Calculated properties

Within transition-state theory on r2SCAN+rVV10, the reaction S-S + HF → S-F + H-S of one molecule with one S-S bond in GeS$_{2}$ glass (at one 2.02 Å bond picked for a low product and as typical, with the attacked S bonded to 1 S and 1 Ge, and the leaving S to 1 S and 1 Ge at an angle of 105° to the bond) (remark: not checked against measurements; a learned potential made the glass; may be several orders of magnitude too high; no tunnelling or back reaction) is found to have a decadic logarithm of the rate coefficient in s⁻¹ for a molecule in the site neighbouring the bond at 25 °C of -32.6 and a log10 of the reaction rate per bond in s⁻¹ at 25 °C, in equilibrium with the gas at 1 bar of -33.4.

Within r2SCAN+rVV10//rev-vdW-DF2, NH-covered Si-terminated NiSi$_{2}$(111) (1.15 nm² surface supercell) (remark: not checked against measurements; the surface itself rearranges; lies above a mixture of thinner and denser layers in rev-vdW-DF2) is found to have an average formation energy per adsorbate with respect to NH$_{3}$ and H$_{2}$ gases, 5.2 adsorbates/nm² of 0.13 eV and an average formation energy per adsorbate with respect to NH$_{3}$ and H$_{2}$ gases, 7.8 adsorbates/nm² of 0.08 eV.

NaAlSi in P4/nmm (r2SCAN structure) was studied in LAK, where its average Fermi velocity equals 4.34 ×10⁵ m/s.

Within PBEsol (partly with r2SCAN force constants) + T-matrix and Boltzmann transport, a selenium-on-nitrogen substitution (Se$_{\mathrm{N}}$) in 2H-AlN (charge state +1, free-carrier scattering neglected, defect concentration 1 × 10²⁰ cm⁻³, directionally averaged) (remark: the same calculation in r2SCAN missed its lab check on dopants that give free carriers; the defect's scattering is probably a little low) is found to have a κ$_{lat}$(200 K) of 164 W/mK, a κ$_{lat}$(400 K) of 95.0 W/mK and a κ$_{lat}$(600 K) of 69.1 W/mK.

Within rev-vdW-DF2, the reaction CH$_{3}$CHC(a) → CH$_{2}$CHC(a) + H(a) on PtSi(011), Si termination, b < a < c axis convention is found to have a length of the breaking C-H bond in the transition state of 1.58 Å, a magnitude of the TS imaginary frequency with the slab atoms held fixed of 901 1/cm, a total net Bader charge of the adsorbed species in the TS geometry of -1.16 e and a zero-point energy contribution to the forward activation barrier of -0.15 eV.

Vanadium (V, which isn't a vacancy) on Si's site in 4H-SiC in P63mc (on the 2a site with 4 C neighbours at a mean 1.88 Å) was studied in HSE06 (remark: this method missed its lab check), where its most positive stable charge equals 1 e and its lower limit of the stable charge states equals -1 e.

Within LC-ωPBE-D3(BJ)/SMD//B3LYP-D4 with no outer waters, the aqueous conversion of [Ni(C2H6O7P2)(H2O)4] (octahedral, triplet, ligand bound by 2 phosphoryl O, protonated at alcohol O and phosphoryl O ×2) to [Ni(C2H6O7P2)(H2O)3] (octahedral, triplet, ligand bound by 1 alcohol OH and 2 phosphoryl O, protonated at coordinated alcohol O and phosphoryl O ×2) (balanced by liquid water; ligand, in any protonation state: 1-hydroxyethane-1,1-diphosphonate) (remark: not checked against measurements) is found to have a Gibbs energy change under standard-state conditions at 25 °C of 4.6 kJ mol⁻¹.

the reaction Ru(C2H5)Cp(CO)2* + H* → Ru(C2H5)(CO)2* + CpH* on Ru(0001) precovered with 10.1 H per nm² (1.59 nm² surface supercell) was studied in optB88-vdW//rev-vdW-DF2 (remark: the same calculation in rev-vdW-DF2 missed its lab check on clean surfaces' barriers; the layer rearranges into a higher form than its reference, and a lower one may exist; the search may have missed a lower arrangement of the layer; a lower path, on which other bonds change too, may exist; only an estimate, as no saddle converged; the clean surface's cell may differ in width; the clean surface's value is doubtful), where its change in transition-state energy from the clean surface, with both energies relative to the gas equals 1.25 eV.

The band of the O-H stretch of weakly hydrogen-bonded OH bonded to two Al (3 modes per cell) at the reacting site before the step O-H* + O-HfCl3* → (O)2HfCl2* + HCl (earlier: HfCl4 binds at O-H and loses Cl as HCl) on hydroxyl-covered (0001) face of alpha-Al$_{2}$O$_{3}$ with 15.3 bridged OH groups/nm² (1.4 nm² supercell) was studied in r2SCAN+rVV10 (remark: such values missed their lab check in r2SCAN+rVV10), where its min. harmonic freq. in the band equals 3709 1/cm, its max. harmonic freq. in the band equals 3738 1/cm, its vibrational wavenumber (harmonic, probing field normal to the surface) equals 3727 1/cm and its harmonic wavenumber for an electric field parallel to the surface equals 3721 1/cm.

Within scalar-relativistic PBE0, a neutral Ge atom interacting with a neutral La atom in vacuum (lowest-energy state found, with respect to the isolated atoms) (remark: not checked against measurements) is found to have a potential energy of interaction with the atoms 2.2 Å apart of -1.796 eV and a potential energy of interaction with the atoms 2.4 Å apart of -2.572 eV.

the gas-phase dissociative ionization e⁻ + ZrF4(CO) → ZrF3(CO)⁺ + F + 2 e⁻ was studied in ωB97M-V//ωB97X-D3(BJ) (remark: not checked against measurements), where its thermochemical reaction threshold ΔE(0 K) equals 13.64 eV.

a 180°-twisted heterobilayer of HfSe$_{2}$ atop ZrSe$_{2}$ with the stacking sequence AbC AcB (sites labeled bottom to top, uppercase for anions and lowercase for cations, strained to the same lattice parameter) was studied in HSE06 on r2SCAN+rVV10 geometries (remark: not checked against measurements), where its computed E$_{g}$ equals 1.10 eV.